4H-silicon carbide, oxygen–oxygen defect pair (O_C–O_C), 4H polytype, charge +1, spin 1/2, on the hexagonal site of C and the hexagonal site of C, about C1 symmetry, nucleus: C with 4 Si at 1.85 to 1.90 Å, 4.93 Å from the atom with the most spin
functional: HSE06
remark: this charge is never the stable one
¹³C isotropic hyperfine parameter a_iso: 19.9 MHz
b(¹³C) (where A∥ = a + 2b): 1.03 MHz
Voronoi spin population of the atom: 0.013 electrons
s contribution to the site's PAW-sphere spin magnetisation: 0.003 electrons
PAW-sphere p spin population of the atom: 0.005 electrons

CaPt2 (P63/mmc, No. 194), r2SCAN lattice parameters and atomic positions
functional: LAK + Boltzmann transport with a constant mean free path
remark: the same calculation in r2SCAN missed its lab check
apparent carrier conc. n_Hall at 295 K (from magnitude of avg. RH): 1.36 ×10²² cm⁻³
Hall mobility μH at 295 K per nanometer of mean free path: 2.13 cm2/V·s

isolated neutral Se–Ru atom pair, lowest state found, referenced to the free atoms
functional: scalar-relativistic MP2
remark: not checked against measurements
interatomic potential at 2 Å: -3.268 eV

low quartz (silica), fluorine–hydrogen defect pair (F_i–H_i), charge -1, spin 1/2, about C1 symmetry, nucleus: Si with 4 O at 1.66 to 1.72 Å and 1 F at 1.70 Å, 2.18 Å from the atom with the most spin
functional: HSE06
remark: this charge is never the stable one
Voronoi spin population of the atom: 0.002 electrons
s contribution to the site's PAW-sphere spin magnetisation: -0.002 electrons
PAW-sphere p spin population of the atom: -0.002 electrons
d contribution to the site's PAW-sphere spin magnetisation: 0.002 electrons

Pca2_1 HfO2 (001) slab in vacuum (8 cation layers), polar axis ∥ c, 2 (O → 2 F)/26 Å² on each face, +/− faces defined by as-cut P
functional: r2SCAN+rVV10
remark: not checked against measurements
bulk energy of the parent phase with respect to monoclinic P21/c bulk: 44.8 meV per cation

layered hexagonal (held flat) ZnO with Mg on 16.7% of the cation sites, clamped to the wurtzite phase's (0001) plane at -2% biaxial strain, one quasi-random Zn40Mg8O48 cell
functional: HSE06 on r2SCAN+rVV10 geometries
remark: this method missed its lab check
calculated electronic band gap (counting any defect levels): 3.05 eV

scandium-doped wurtzite GaN (16.7% of cation sites), uniform switching path through layered-hexagonal, (0001) film, ε_biax = -1%, one quasirandom Ga40Sc8N48 cell
functional: r2SCAN
c-axis spontaneous polarization, half the polarization change on switching: 130.0 μC/cm²

the reaction CH3CH* → CH2CH* + H* on Al-terminated Al3Ti(110)
functional: harmonic transition-state theory on optB88-vdW//rev-vdW-DF2
remark: the same calculation in rev-vdW-DF2 missed its lab check on barriers
200 °C forward rate constant, log10(k/s⁻¹): 2.0
300 °C forward rate constant, log10(k/s⁻¹): 3.8
400 °C forward rate constant, log10(k/s⁻¹): 5.1
log10 of the backward rate constant in site⁻¹ s⁻¹ at 300 °C and unit coverages: 7.4

zinc blende cadmium sulfide (F-43m, No. 216), oxygen substituting for sulfur (O_S)
functional: HSE06
only stable charge state q: 0.00 e

wurtzite aluminum nitride (P63mc, No. 186), hydrogen–hydrogen defect pair (H_i–H_i), charge -1, spin 1/2, about C3v symmetry, nucleus: N with 4 Al at 1.84 to 1.92 Å, 2.14 Å from the atom with the most spin, mean of 3 alike
functional: HSE06
remark: this charge is never the stable one
PAW-sphere p spin population of the atom: 0.061 electrons

substitutional F at the O site in amorphous InGaZnO4 quenched at 270 K/ps, average over sites
functional: r2SCAN
remark: a learned potential made the glass; not checked against measurements; the sites that gave a value needn't be typical
ΔE for filling V_O with ½F2 (q = 0 → +1, EF = E_CBM, negative if favorable): -4.76 eV
ΔE for filling V_O with ½F2 (q = +2 → +1, EF = E_CBM, negative if favorable): -4.44 eV

gaseous CBr3I, name: tribromoiodomethane
functional: r2SCAN-D4//ωB97X-D3(BJ)
remark: not checked against measurements
vertical electron affinity (VEA): 1.33 eV
EA (adiabatic): 2.18 eV
E(neutral) − E(anion) at the anion's equilibrium geometry: 2.80 eV